Within rev-vdW-DF2//r2SCAN+rVV10, tricarbonyl(trimethylenemethane)ruthenium adsorbed on a full inhibitor layer of acetic acid (bound by AcOH + OH* → C2H3O2* + H2O; 3.9 per nm²), less one molecule per cell, on amorphous Ta₂O₅ film surface with an areal OH density of 4.7/nm² (A = 1.27 nm² per cell) (remark: not checked against measurements; one patch of a glass that a learned potential made; the slab has a lower form) is found to have an adsorption energy of the intact molecule, negative when bound of -1.00 eV.